LiSrSb [Pnma]
functional: AMSET without the carriers' screening of phonons (r2SCAN's bands fitted to HSE06's, with spin-orbit coupling)
fraction of hole scattering due to polar phonons in the pure crystal at 900 K: 98 %
AMSET peak σS² along the most favorable axis divided by σS² along the least favorable axis at equal p-type doping and 900 K: 1.2
doping-optimised p-type AMSET power factor along the most favourable axis at 900 K: 7.1 μW/(cm K²)
AMSET electrical conductivity at 900 K for a hole concentration of 10¹⁹ cm⁻³: 26 S/cm
hole drift mobility μ computed using AMSET at a carrier density of 10¹⁹ cm⁻³ and 900 K: 16 cm²/(V s)

orthorhombic Cu1 Sc2 Si3 [Fmmm]
functional: r²SCAN
bulk elastic modulus: 112 GPa

AgAsS [Pnma], (010) surface
functional: r2SCAN+rVV10
surface energy per unit area: 0.53 J m-2

tetragonal Ir1 O2 [P4$_2$/mnm]
functional: the Boltzmann equation for a metal (r2SCAN, scaled by Ziman's formula, with PBEsol's spin-orbit correction)
phonon-limited resistivity at 77 K from the Ziman formula (r2SCAN, including any spin-orbit correction): 0.74 μΩ·cm

C14 MgIr$_2$(10$\bar{1}$3) surface
functional: r²SCAN
surface energy per unit area: 2.02 J m-2

Sr2MnHfO6 [I4/m]
functional: r²SCAN
formation energy per atom: -3.14 eV per atom

orthorhombic Ge1 H4 [P2$_1$2$_1$2$_1$]
functional: HSE06+D3
formation energy per atom: 0.11 eV per atom

monoclinic Ge1 Mn1 Na2 O4 [Pc]
functional: r²SCAN
lowest optical phonon frequency at Γ: 95 cm-1

ScTaC [Pmmn]
functional: linear response in r2SCAN
dimensionless e-ph coupling constant: 0.25

rhombohedral Cu1 Sb3 Sn2 [R3m]
functional: r2SCAN+rVV10
theoretical density: 7.17 g/cm³
energy above the convex hull of competing phases: 103 meV atom⁻¹
cohesive energy: 3.15 eV per atom
density of states at the Fermi level: 0.44 per eV per atom

orthorhombic B3 Nb1 Zr1 [Cmcm]
functional: r²SCAN
ρ$_{ph}$(300 K) along the best-conducting direction (r2SCAN): 8.27 μΩ·cm

monoclinic Bi1 Ni1 O3(111) surface [P2$_1$/c]
functional: r2SCAN+rVV10
surface energy per unit area: 1.28 J m-2

tetragonal Al1 Be1 Ta4(332) surface [P4/mcc]
functional: r²SCAN
work function φ: 4.39 eV

orthorhombic Co2 N1(121) surface [Pnnm]
functional: r²SCAN
surface energy per unit area: 1.36 J m-2

orthorhombic Ag1 Cu2 S4 Sb1 [Pmn2$_1$]
functional: r2SCANh
atomic volume: 20.9 Å³ per atom

InSiTe3 [R-3], (0001) surface
functional: r2SCAN+rVV10
surface energy per unit area: 0.14 J m-2

Ca3ZnO [Cmcm]
functional: r²SCAN
magnetic moment per atom: 0.00 μB per atom

YZrN2 [R-3m], spin-orbit: if heavy
functional: anisotropic Eliashberg theory in r2SCAN
r2SCAN superconducting critical temperature from the anisotropic Eliashberg equations with any spin–orbit coupling (SOC) correction applied: 2.0 K

trigonal Ca1 N2 Zn2 [P$\bar{3}$m1]
functional: HSE06
formation energy per atom: -0.40 eV per atom

Ag2CdGeO4 [Pmn21]
functional: MPB, on r2SCAN with the gap of HSE06
lower wavelength bound of a waveguide's anomalous-dispersion regime: 1362 nm

monoclinic Cd2 Hg1 Se3 [Cc]
functional: G0W0 with spin-orbit coupling
calculated band gap E$_g$: 0.78 eV

triclinic As2 Ca1 P1 [P$\bar{1}$]
functional: r2SCAN+rVV10
formation energy per atom: -0.71 eV per atom

FeSi-type RuSi [P213]
functional: r2SCAN+rVV10
theoretical density: 8.29 g/cm³
energy above the convex hull of competing phases: -77 meV atom⁻¹
cohesive energy: 6.41 eV per atom
lab value: density = 8.3 g/cm³ (cubic, T^4)

orthorhombic Ba1 Cu1 Se3 Y1 [Cmcm]
functional: HSE06
atomic volume: 26.0 Å³ per atom

monoclinic Hf5 Mg1 N6 [C2/m]
functional: r²SCAN
formation energy per atom: -1.83 eV per atom

rhombohedral Ba1 Te2 Tl2 [R$\bar{3}$m]
functional: r2SCAN+rVV10
magnetic moment per atom: 0.00 μB per atom

trigonal Al1 Ge1 O3 [P$\bar{3}$1m]
functional: Slack's formula on r2SCAN's elastic constants
Slack-model lattice thermal conductivity κ$_L$ at 300 K: 12.8 W/mK

orthorhombic Ba2 Ge4 Ir4 Mg1 [Cmcm], gap: HSE06, wavelength: 193, period: 100, width: 30, height: 150
functional: r2SCAN+rVV10, with independent particles
real part of the film's complex refractive index at 193 nm: 1.84
k (film, λ = 193 nm): 1.78

rhombohedral In1 O6 Y3 [R$\bar{3}$]
functional: the Bethe-Salpeter equation (on r2SCAN's bands, from G0W0's gap)
calculated optical gap (first bright exciton, based on the G₀W₀ band gap): 5.58 eV

tetragonal Cu2 Mg1 Sn1 Te4 [I$\bar{4}$2m], pair: Cu Mg
functional: a learned potential, in random cells that it relaxed and DFT didn't
ordering energy from a machine-learning potential, with cells relaxed by the potential rather than by DFT: 14 meV atom⁻¹

orthorhombic In4 Sn1 Te7(210) surface [Pmn2$_1$]
functional: r2SCAN+rVV10
surface energy per unit area: 0.35 J m-2

Ba3CaSi8 [R32], (10-10) surface
functional: r²SCAN
surface energy per unit area: 0.71 J m-2